First-principles data

O interstitial in an Pt(111)/amorphous SiO₂/Pt(111) stack, 3.9 Å into the electrode, measured from interface 1, 9.9×10¹³/cm²
functional: PBEsol
remark: one site in one model; includes a wider rearrangement of the stack; not checked against measurements
E^f at EF of the metal electrode, vs. O₂ molecules: 1.01 eV

La_Hf in the Pt(111)–m-HfO₂(010)–Pt(111) capacitor stack, 2.3 Å from the outermost electrode plane at interface 1, site bonded to 7 O, 9.4×10¹³ cm⁻²
functional: PBEsol
remark: one site in one model; includes another atom's leaving its site; not checked against measurements
formation energy E_form at the metal electrode's Fermi level (chemical potentials from dhcp La and hcp Hf): -0.20 eV

Si on Ti's site in a stack of monoclinic HfO2(010) between TiN(001) electrodes with 3.7 more O per nm², in the electrode's outer plane at interface 1, at a site bonded to 5 N + 1 O, 9.4×10¹³ per cm²
functional: HSE06
remark: one site in one model; a hybrid's energy for a metal is a doubtful reference; not checked against measurements
defect formation energy at the Fermi level of the electrode, relative to Si and hcp Ti: 3.12 eV

substitutional C on the O site in the TiN(001)/m-ZrO₂(010)/TiN(001) MIM stack, O-rich by 5.5 per nm², in the m-ZrO₂ dielectric, 10.0 Å from the terminating plane of the electrode at interface 1, first shell of 3 Zr, density per area 9.2×10¹³ cm⁻²
functional: r2SCAN
remark: one site in one model; a lone defect's would differ; not checked against measurements
defect formation energy with EF fixed at the electrode's Fermi level and graphite and O₂ molecules as reservoirs: 8.99 eV